Calculations on SbB3N4 (Pmm2) with GFN1-xTB (tight binding) yield a min. optical phonon freq. at Γ (imag. as negative) of -128.1 cm-1.